[PBEsol on r2SCAN geometries] Nb4N3 (space group I4/mmm), dissolved Mg, rich limits set by the pure elements or spontaneous vacancies, ignoring other compounds (remark: the same calculation in r2SCAN missed its lab check): Nb-rich equilibrium activation enthalpy of diffusion via V_Nb, with its most stable site as the zero of energy = 5.63 eV, equilibrium activation energy Q for diffusion via Nb vacancies in the N-rich limit, measured from its lowest-energy site = 3.59 eV
[RPBE on r2SCAN geometries] NbN (space group #187), Sn impurity, rich limits from the elemental reference phases or the onset of spontaneous vacancy formation, neglecting secondary compound phases (remark: the same calculation in r2SCAN missed its lab check): Nb-rich equilibrium activation enthalpy of diffusion via V_Nb, with its most stable site as the zero of energy = 5.77 eV, equilibrium activation energy Q for diffusion via Nb vacancies in the N-rich limit, measured from its lowest-energy site = 3.86 eV
[optB86b-vdW on r2SCAN geometries] Nb2N (space group #162), Ca impurity, rich limits from the elemental reference phases or the onset of spontaneous vacancy formation, neglecting secondary compound phases (remark: the same calculation in r2SCAN missed its lab check): Nb-rich equilibrium activation enthalpy of diffusion via V_Nb, with its most stable site as the zero of energy = 6.24 eV, equilibrium activation energy Q for diffusion via Nb vacancies in the N-rich limit, measured from its lowest-energy site = 4.66 eV
[PBEsol on r2SCAN geometries] NbSi2 (space group #180), Ru impurity, rich limits from the elemental reference phases or the onset of spontaneous vacancy formation, neglecting secondary compound phases (remark: the same calculation in r2SCAN missed its lab check; this route is in doubt): Nb-rich equilibrium activation enthalpy of diffusion via V_Nb, with its most stable site as the zero of energy = 8.65 eV, equilibrium activation energy Q for diffusion via Nb vacancies in the Si-rich limit, measured from its lowest-energy site = 6.68 eV
[optB86b-vdW on r2SCAN geometries] NbC (space group Fm-3m), dissolved Mg, rich limits set by the pure elements or spontaneous vacancies, ignoring other compounds (remark: the same calculation in r2SCAN missed its lab check; this route is in doubt): Nb-rich equilibrium activation enthalpy of diffusion via V_Nb, with its most stable site as the zero of energy = 8.68 eV, equilibrium activation energy Q for diffusion via Nb vacancies in the C-rich limit, measured from its lowest-energy site = 8.55 eV